Computed values

Ge at a Σ = 5 (001) twist boundary in bcc Mo, one solute atom per 0.99 nm²
functional: r2SCAN
remark: only its sign was checked against measurements
change in ideal work of separation per segregant atom, Rice-Wang thermodynamic model, segregant at its most favourable site on either fracture surface (negative if embrittling): -1.54 eV
W_sep(segregated) − W_sep(clean), solute at the lowest-energy site on either fracture surface: -0.25 J/m2

Zr at the Σ7 (21-30)[0001] symmetric tilt grain boundary in hcp Ru, one solute atom per 0.61 nm²
functional: r2SCAN
remark: only its sign was checked against measurements; the host has moments that may be an artifact
change in ideal work of separation per segregant atom, Rice-Wang thermodynamic model, segregant at its most favourable site on either fracture surface (negative if embrittling): 0.13 eV
W_sep(segregated) − W_sep(clean), solute at the lowest-energy site on either fracture surface: 0.03 J/m2

Mn at the Σ5 (001) twist boundary in face-centred cubic Cu, one solute atom per 0.64 nm²
functional: RPBE
remark: only its sign in r2SCAN was checked against measurements
change in ideal work of separation per segregant atom, Rice-Wang thermodynamic model, segregant at its most favourable site on either fracture surface (negative if embrittling): 0.23 eV